With B3LYP-D4/C-PCM, we obtain for transition state 4 for hydrolytic Si-O bond scission in Si(OH)$_2$F-OSi(OH)$_3$, a cluster model of SiO$_2$, in water (6 further explicit waters, in pure water, associative path; at this point: Si-O breaks) a Si–O distance to the leaving group of 2.561 Å and an absolute value of the imaginary frequency of 57 cm⁻¹. With B3LYP-D4/C-PCM, we obtain for the second intermediate in the aqueous cleavage of the Si-O bond of Si(OH)2F-OSiH3 (a cluster model of SiO2) by H3PO4 (no further explicit waters, etchant at 1 mol/L, associative path; at this point: adduct) a Si–O distance to the leaving group of 2.044 Å. Calculations on the second transition state in the aqueous cleavage of the Si-O bond of Si(CH3)(OH)2-OSi(OH)3 (a cluster model of a low-k organosilicate) by HF2⁻ with NH4⁺ (3 further explicit waters, etchant at 1 mol/L, its parts already together, associative path; at this point: H transfer) with B3LYP-D4/C-PCM yield a Si–O distance to the leaving group of 1.742 Å and an absolute value of the imaginary frequency of 460 cm⁻¹. Calculations on the first transition state in the aqueous cleavage of the Si-O bond of SiF3-OGa(OH)2(H2O) (a cluster model of a silicate of Ga) by HF2⁻ (3 further explicit waters, etchant at 1 mol/L, associative path; at this point: Si-F forms and H transfer) with B3LYP-D4/C-PCM yield a Si–O distance to the leaving group of 1.575 Å, an absolute value of the imaginary frequency of 79 cm⁻¹, a length of the forming Si–F bond of 2.427 Å and a ∠(incoming group···central atom–leaving group) of 85 deg.